DFT results

crystal, symmetry, system, functional, remark, result
RaCd2Sb2, P-3m1, "substitutional indium on the cadmium site, sublattice concentration 1/12", DFT (PBEsol), -, substitution energy 0.39 eV
Ca2ZnCu11Ge4, I4/mmm, -, PET-OMat-S (machine-learned potential), -, formation energy -0.19 eV per atom
ScInTe3, Cmc2_1, -, rVV10, -, bulk modulus 27 GPa
Ti5Co4Al, P4/mmm, "(101) surface plane, thickness t = 5.7 Å", DFT (PBEsol), -, calculated band gap 0.00 eV
HfTiSb, P4/nmm, "Sn substituting for Sb, 1 in 8", DFT (r2SCAN), -, lattice constant a 3.916 Å; lattice constant c 7.867 Å; mean distance from the doped site to its 9 nearest neighbours 2.870 Å; change in volume per atom 0.183 %
BaMg6Ag2Au2, Amm2, -, hybrid DFT (HSE06), -, density of states within about 0.4 eV of the Fermi level 0.409 states/eV per atom
rhodium, -, "(001)-oriented slab, with a thickness of about 9 Å", DFT (r2SCAN), -, density of states within about 0.2 eV of the Fermi level 1.443 states/eV per atom
CaPtNiGe2, F222, -, DFT (PBEsol), -, density of states within about 0.4 eV of the Fermi level 0.606 states/eV per atom
Ca2WO5, C2, "(001) surface plane, thickness t = 16.1 Å", DFT (r2SCAN), -, ionization energy 5.54 eV
Ag2Cu5, R-3m, -, vdW-DF-cx, doubtful: it includes the strain energy of another functional's geometry, formation energy 0.11 eV per atom
Y2Ru4BCP2, C2/m, -, PBEsol+DMFT, -, largest lasting moment of a d shell in the paramagnet 0.076 μB; largest instantaneous moment of a d shell 1.501 μB; mass enhancement of the quasiparticles 1.097
Cd4Hg2Se5Te, Cm, "neutral Se vacancy (site 3 of 5), 36-atom cell", DFT (r2SCAN), -, mean outward shift of the defect site's first shell of neighbours -0.121 Å; largest shift of a host atom 2.091 Å
Mg2Au4Sn, C2/m, "substitutional silver on the gold site (next to 8 Au and 6 Mg), sublattice concentration 1/24", hybrid DFT (HSE06), -, substitution energy 0.08 eV
Ba3Ti2SnO9, Cmm2, "neutral oxygen self-interstitial, simulation box of 30 atoms", SCAN0, -, calculated widest gap near the Fermi level 5.100 eV; calculated gap between filled and empty levels 5.100 eV
MnP-type zirconium monotelluride, -, "(110) surface plane, thickness t = 5.0 Å", v2-sregTM, -, calculated band gap 0.00 eV
TiAu4, C2/m, "substitutional cobalt on the titanium site, sublattice concentration 1/6", hybrid DFT (HSE06), -, density of states within about 0.4 eV of the Fermi level 0.256 states/eV per atom; spin polarisation near the Fermi level -5.13 %; net spin moment of the cell 3.313 μB; largest spin moment on one atom 2.075 μB
Ag2Cu7, I4/mmm, -, DFT (PBEsol), without LO-TO splitting, highest zone-center phonon 252 cm⁻¹
Zn3Al2Zr3N8, Cm, "neutral missing zirconium atom (site 2 of 2), 32-atom supercell, referenced to the pure elements", DFT (LDA), doubtful: it includes the strain energy of another functional's geometry, formation energy 10.47 eV
CZTS, P-42c, "neutral sulfur on the tin site, 32-atom supercell, referenced to the pure elements", PBEsol+D3(BJ), doubtful: it includes the strain energy of another functional's geometry, formation energy 2.96 eV
Sr3CaAl8, R3m, -, vdW-DF-cx, -, density of states within about 0.4 eV of the Fermi level 0.548 states/eV per atom
Ca3InNSb2, Immm, "Ge substituting for Sb, 1 in 10", DFT (PBEsol), -, substitution energy 1.34 eV
VCo2Si3, R3m, "substitutional iron on the cobalt site (next to 5 Si and 3 V), sublattice concentration 1/8", MACE-MPA-0 (machine-learned potential), -, substitution energy 0.15 eV
Si3GeSn2, P3m1, "substitutional arsenic on the tin site (site 1 of 4), sublattice concentration 1/12", DFT (r2SCAN), -, lattice constant a 4.097 Å; lattice constant c 20.53 Å; mean distance from the doped site to its 4 nearest neighbours 2.594 Å; change in volume per atom -0.778 %
Rh3P2, C222, -, hybrid DFT (HSE06), -, density of states within about 0.4 eV of the Fermi level 0.337 states/eV per atom
MnCo4, I4/m, -, DFT (PBEsol), doubtful, lowest optical phonon at the zone centre (negative if imaginary) 213.9 cm⁻¹
ZrPdZn11, P-1, "neutral palladium on the zinc site (next to 1 Pd, 9 Zn and 2 Zr), 26-atom supercell, referenced to the pure elements", PET-OMAD-S (machine-learned potential), -, formation energy -0.65 eV
Sr2RhGa6, P-3m1, "(10-10) surface, 5.2 Å film", PBEsol+DMFT, -, largest lasting moment of a d shell in the paramagnet 0.000 μB; largest instantaneous moment of a d shell 1.138 μB; mass enhancement of the quasiparticles 1.007
B-type lutetium oxide, -, "(100) surface plane, thickness t = 4.5 Å", hybrid DFT (HSE06), -, mean distance to the nearest neighbour 2.140 Å; distance between the film's outermost nuclei 3.630 Å; shortest distance between two atoms 2.105 Å
InAl5N4P2, Cm, "neutral missing aluminum atom (site 1 of 5), 36-atom supercell, referenced to the pure elements", optB88-vdW, doubtful: it includes the strain energy of another functional's geometry, formation energy 0.54 eV
Sc2CS, P6_3/mmc, "(11-20) surface plane, thickness t = 8.5 Å", rev-vdW-DF2, -, calculated smallest direct gap 0.388 eV
HfPdIn, P31m, "Sn substituting for In, 1 in 9", DFT (r2SCAN), -, lattice constant a 7.565 Å; lattice constant c 3.451 Å; mean distance from the doped site to its 4 nearest neighbours 2.729 Å; change in volume per atom -0.220 %
Ti3In, Pmmn, "(100) surface, 11.8 Å film", MS-PBEl, doubtful: it includes the strain energy of another functional's geometry, surface energy 1.76 J/m²